DFT results

We ran HSEsol on the (11-20) face of In2GaPSb2 (P3m1, no. 156) (6.5 Å thin film) and found that its EA is 4.40 eV.

We ran LAK on a neutral native Ti interstitial in ordered Hf0.75Ti0.25O2 (P-43m, no. 215) (24-site supercell, all Δμ = 0 relative to the elemental phases) (remark: doubtful: it includes the strain energy of another functional's geometry) and found that its formation enthalpy is 3.19 eV.

We ran SevenNet-0 (machine-learned potential) on Y5Ir2O12 (yttrium iridium oxide) (C2/m, no. 12) and found that its incompressibility is 132 GPa.

When Br at the Cl position in cubic perovskite TlMnCl3 (1 out of 18) is calculated with r²SCAN, the substitution energy is 0.47 eV.

We ran SOGGA on La3Ni4Ga2 (C2/m) (remark: doubtful: it includes the strain energy of another functional's geometry) and found that its formation energy from the elements is -0.49 eV per atom.

When ordered MgS0.75Te0.125Se0.125 (I-42m, no. 121) is calculated with GGA-PBEsol, the effective mass of electrons is 0.26 m0.

When the (11-20) surface of Hf4ZnInC2 (P-6m2) (4.9 Å film) is calculated with r²SCAN, the surface energy σ is 2.26 J m⁻².

When a sheet of Ti2CF2 (P-3m1) (3 layers) is calculated with r2SCAN+D3(BJ), the WF is 4.62 eV.

When Se at the P position in BaGaP2O8 (C2/m, no. 12) (1 out of 8) is calculated with r2SCAN+D4 (remark: doubtful: the average over energy may be far from the value at the Fermi level itself, and can even change the other way), the density of states within about 0.4 eV of the Fermi energy is 0.607 states/eV per atom.

When a nanosheet of Ta2CrS6 (tantalum chromium sulfide) (C2/m, no. 12) (2 ML) is calculated with r2SCAN+D3(BJ), the net magnetization is 0.28 μB per atom.

When Fe3N2 (iron nitride) (Pnma, no. 62) is calculated with SevenNet-l3i5 (machine-learned potential) (remark: without LO-TO splitting), the highest phonon wavenumber at q = 0 (without LO–TO splitting) is 564 cm⁻¹.

We ran r²SCAN on MgTiOs2 intermetallic (Cmmm, no. 65) and found that its volume is 14.8 Å³ per atom.

We ran r²SCAN on the (101) face of MoCr4 intermetallic (I4/m, no. 87) (10.6 Å thin film) and found that its computed Eg is 0.00 eV.

We ran GGA-PBEsol on Zr2GaN (zirconium gallium nitride) (R3m, no. 160) and found that its formation energy from the elements is -1.26 eV per atom.

We ran GGA-PBEsol on Ag2Te2S (C2/m, no. 12) and found that its formation energy from the elements is 0.02 eV per atom.

We ran r²SCAN on Sb substituting for Sn in Ca3ZnAl3Sn2 (P31m) (1 in 12) and found that its length of lattice vector a is 7.361 Å, its c is 4.463 Å, its average distance from the dopant site to its 9 nearest neighbors is 3.106 Å and its relative change in mean atomic volume is 0.218 %.

We ran HSE06 on a (100) film of LaPtAuAl2 (about 9 Å thick (on the ordered crystal's own axes), with Cd for the outermost Al) and found that its WF is 3.82 eV.

We ran LDA on IrIn2O6 (iridium indium oxide) (Pnnm, no. 58) and found that its density of states within about 0.4 eV of the Fermi energy is 0.562 states/eV per atom.

When a neutral Ba vacancy in Ba2PdCu3Sb4 (P-4m2) (30-atom cell) is calculated with r2SCAN+SOC, the density of states within about 0.4 eV of the Fermi energy is 0.429 states/eV per atom.

We ran r2SCAN+D3(BJ)-ATM on the (100) face of RhPdAs (rhodium palladium arsenide) (P4/nmm, no. 129) (5.8 Å thin film) and found that its WF is 4.71 eV.

When Cd at the In position (site 2 of 4) in ordered In0.75Ga0.25As (Amm2, no. 38) (1 out of 12) is calculated with HSE06 (remark: doubtful: it includes the strain energy of another functional's geometry), the substitution energy is 1.08 eV.

We ran rVV10 on a nanosheet of TaMoTe4 (tantalum molybdenum telluride) (Pmn21, no. 31) (2 ML) and found that its WF is 4.97 eV.

When Zn at the Sn position in IrSn2 intermetallic (Fm-3m, no. 225) (1 out of 16) is calculated with r²SCAN (remark: doubtful), the substitution energy is 0.37 eV.

We ran HSE06 on the (001) face of IrGe4 (iridium germanide) (Ccce, no. 68) (11.4 Å thin film) and found that its WF is 4.42 eV.

We ran HSE12s on the (110) face of AgCuSn intermetallic (F-43m, no. 216) (10.7 Å thin film) (remark: doubtful) and found that its density of states within about 0.2 eV of the Fermi energy is 0.387 states/eV per atom.

We ran HSE06 on the (100) face of Fe4Pd5 intermetallic (I4/mmm, no. 139) (8.0 Å thin film) and found that its density of states within about 0.2 eV of the Fermi energy is 0.411 states/eV per atom, its electron spin polarization in an energy window around EF is -48.72 % and its maximum site-projected spin moment is 3.521 Bohr magnetons.

When the (001) face of pyroxene-type BiGaO3 (14.9 Å thin film) is calculated with HSE06, the computed lowest direct band-gap energy E_dir is 3.008 eV.

When Mg substituting for Zn (site 2 of 2) in CdHgZn2Te4 (R3m) (1 in 8) is calculated with r²SCAN, the length of lattice vector a is 4.496 Å, the c is 44.21 Å, the average distance from the dopant site to its 4 nearest neighbors is 2.795 Å and the relative change in mean atomic volume is 1.074 %.

We ran r²SCAN on the (001) face of PdGa intermetallic (P213, no. 198) (7.3 Å thin film) and found that its density of states within about 0.2 eV of the Fermi energy is 0.323 states/eV per atom.

When the (010) face of SrBiO2Br (P21/m, no. 11) (4.2 Å thin film) is calculated with PBEsol+D3(BJ), the ionization energy is 6.09 eV.

When the (10-10) surface of Fe2PtNi (R-3m) (5.3 Å film) is calculated with r²SCAN, the WF is 4.67 eV.

When the (001) face of CoGeTe (Pbca, no. 61) (16.5 Å thin film) is calculated with r2SCAN+rVV10, the surface energy σ is 1.01 J m⁻².